{"formula": "Zn atom inserted into amorphous WSi2", "case": "largest interstitial voids as initial sites, relaxed, arithmetic mean over sites", "xc": "r2SCAN", "remark": "a learned potential made the glass", "net Bader charge on Zn at the saddle point of the lowest-barrier jump [e]": 0.11, "Bader atomic volume of Zn at the saddle point of the lowest-barrier jump [Å^3]": 13.0, "Zn magmom at the transition state of the easiest hop [μB]": 0, "nearest-neighbor distance of Zn at the saddle point of the lowest-barrier hop [Å]": 2.34}
{"formula": "the intermediate in the aqueous cleavage of the Si-O bond of Si(OH)3-OSi(OSiH3)3 (a cluster model of SiO2) by water (helped by H3PO4)", "case": "3 further explicit waters, etchant at 1 mol/L, associative path; at this point: adduct", "xc": "B3LYP-D4/C-PCM", "Si–O distance to the leaving group [Å]": 1.695}
{"formula": "adsorbate-free Mo(110)", "case": "intact adsorbed (3-aminopropyl)triethoxysilane, adsorbed at an areal density of 0.65/nm²", "xc": "r²SCAN on r²SCAN+rVV10 geometries", "work function with the adsorbate present [eV]": 2.90}
{"formula": "α-quartz SiO2(10-10) with 7.6 vicinal silanols per nm²", "case": "etch step (*O)SiF3 + HCl(g) → *OH + SiClF3(g) (HCl breaking the last Si-O back bond; once the site has reacted with 2 HF), 1.31 nm² cell", "xc": "r²SCAN+rVV10", "post-reaction outward dipole of the simulation cell minus that of the pre-reaction surface (any gas-phase product excluded) [e Å]": 0.03}
{"formula": "amorphous InGaZnO4", "case": "Ga atom (bonded to 4 O; 3.54 Å from the defect) at interstitial H (charge +1; as a hydroxyl; nearest metals Ga at 2.6 Å, In at 2.7 Å, In at 2.7 Å, Ga at 3.0 Å and Zn at 3.4 Å)", "xc": "LAK on r²SCAN geometries", "remark": "such values missed their lab check; a learned potential made the glass; includes a lasting rearrangement of the glass", "NQCC C_Q for Ga-71 [MHz]": -9.0}
{"formula": "Au-Al compound AuAl2", "sg": "Fm-3m", "case": "one S atom captured by the Al monovacancy, S adjacent to 4 Au and 6 Al", "xc": "RPBE on rescaled r²SCAN geometries", "remark": "not checked against measurements; the lowest interstitial has a host atom off its site, which may take a high barrier to reach; in the undisturbed crystal it would dissolve less, bind to vacancies more strongly and perhaps move faster", "interstitial S–vacancy binding energy without zero-point correction (positive = attractive) [eV]": 1.64, "trapping energy of interstitial sulfur at the vacancy (positive if trapping is favourable, including r2SCAN zero-point energy) [eV]": 1.65}
{"formula": "SiO2 on Si0.75Ge0.25(001) strained to Si", "case": "O atom (bonded to 3 Si at 1.76 to 1.88 Å; 2.6 Å from the defect's centre; 1.6 Å into the Si0.75Ge0.25 from the interface) at interstitial H (charge +1; 0.4 Å into the amorphous SiO2 from the interface) in a stack", "xc": "r²SCAN ΔSCF on HSE06 geometries", "remark": "atoms' shifts narrowly missed their lab check; one small model of the interface; the alloy is an ordered stand-in; includes a wider rearrangement of the stack; a final state kept from drawing electrons into an empty level", "O 1s core-level shift relative to the same atom in the defect-free structure [eV]": 2.12}
{"formula": "amorphous indium-gallium oxide (1:1 In:Ga)", "case": "O atom (bonded to 1 In and 2 Ga; 3.54 Å from the defect) at an O vacancy holding one H (charge -1; as H on metal; the missing O was bonded to 1 In and 3 Ga; nearest metals In at 1.5 Å, Ga at 1.7 Å, Ga at 2.1 Å, Ga at 2.7 Å and Ga at 3.0 Å)", "xc": "r2SCAN", "remark": "such values missed their lab check; a learned potential made the glass; metals trap two of the electrons, and in HSE06 such forms are almost never as stable as charge +1; includes a lasting rearrangement of the glass", "¹⁷O QCC (C_Q) [MHz]": 4.15, "quadrupolar asymmetry parameter η_Q": 0.26}
{"formula": "otherwise uncovered (10-10) surface of GaN", "case": "reaction Al(CH3)2* + H* → AlCH3* + CH4(g) (elimination from an adsorbed fragment; the group's CH3 leaves with the other site's H) at two bonded surface atoms (Ga-H and N-Al(CH3)2), 1.32 nm² supercell", "xc": "HSE06-D3(BJ)//r²SCAN+rVV10", "remark": "not checked against measurements; the surface rearranged as it relaxed", "desorption energy of the volatile product [eV]": 0.31}
{"formula": "4H-SiC", "sg": "P6_3mc", "case": "(Si_C + Mg_Si) complex, 4H polytype, charge +1, spin 1/2, on the hexagonal site of Si and the quasi-cubic site of C, about Cs symmetry, nucleus: Si with 3 C at 1.86 to 1.89 Å and 1 Si at 2.47 Å, 2.47 Å from the atom with the most spin, mean of 2 alike", "xc": "HSE06", "remark": "this charge is never the stable one; the isotropic part lacks core polarization", "smallest-magnitude principal value of the ²⁹Si hyperfine tensor [MHz]": -81.7, "²⁹Si A-tensor principal component of second-largest magnitude [MHz]": -83.8, "²⁹Si principal hyperfine coupling constant of largest magnitude [MHz]": -153}
{"formula": "monoclinic ZrO2", "sg": "P21/c", "case": "Sr on Zr's site next to a vacancy of O, charge -1, spin 1/2, on the O site with 3 Zr at a mean 2.09 Å, about C1 symmetry, nucleus: Zr with 6 O at 2.07 to 2.18 Å, with the most spin", "xc": "DD-PBE0 on HSE06 geometries", "remark": "not checked against measurements", "C_Q(⁹¹Zr) [MHz]": -55.6}
{"formula": "α-quartz GeO2", "case": "Mg_Ge, total magnetization (μB): 0 for q = 0, 1 for q = -1, metastable minimum for q = 0", "xc": "HISS", "remark": "it has rearranged away from the named sites; a lower electronic state was found; such values missed their lab check", "reorganisation energy λ for q = 0, starting at the q = -1 equilibrium geometry [eV]": 3.21}